formula  space group  system  method  remark  result
TaMoSe4  P-3m1, no. 164  bismuth atom occupying a selenium lattice site (Bi_Se) (site 1 of 4), doped with 12.5% bismuth  rev-vdW-DF2  doubtful: the average over energy may be far from the value at the Fermi level itself, and can even change the other way  electronic DOS in a window of about ±0.4 eV centered on the Fermi energy 0.295 states/eV per atom
Ti3HfCN3  R3m  neutral Ti vacancy (site 1 of 3), under +4.5% of biaxial strain in the (0001) plane, 32-atom cell  DFT (r2SCAN)  -  electronic DOS in a window of about ±0.4 eV centered on the Fermi energy 0.295 states/eV per atom
Ti4Nb3Al9  P4/mmm, no. 123  neutral aluminum on the titanium site (Al_Ti) (site 2 of 3), 32 atoms/cell  DFT (r2SCAN)  -  electronic DOS in a window of about ±0.4 eV centered on the Fermi energy 0.549 states/eV per atom
Ta3Nb3C2N4  Cm  Si substituting for C (next to 4 Nb and 2 Ta), 25% Si  AM05  -  electronic DOS in a window of about ±0.4 eV centered on the Fermi energy 0.370 states/eV per atom
Au3Ag5  P-6m2, no. 187  -  DFT (PBEsol)  -  electronic DOS in a window of about ±0.4 eV centered on the Fermi energy 0.297 states/eV per atom
WGeSi  I4mm, no. 107  neutral interstitial nitrogen (N_i), 27 atoms/cell  DFT (PBEsol)  -  electronic DOS in a window of about ±0.4 eV centered on the Fermi energy 0.204 states/eV per atom
HfZr2TiSi4  Pm  Ta substituting for Zr (site 1 of 2), 25% Ta  DFT (r2SCAN)  -  electronic DOS in a window of about ±0.4 eV centered on the Fermi energy 0.328 states/eV per atom
ordered MnS0.5Se0.5  C2/m, no. 12  +3.6% biaxial strain in the (11-20) plane ({110} of the parent cubic lattice)  DFT (PBEsol)  not the ground state  electronic DOS in a window of about ±0.4 eV centered on the Fermi energy 0.588 states/eV per atom; spin polarization around the Fermi energy -15.00 %; maximum spin magnetic moment on a single atom 3.878 Bohr magnetons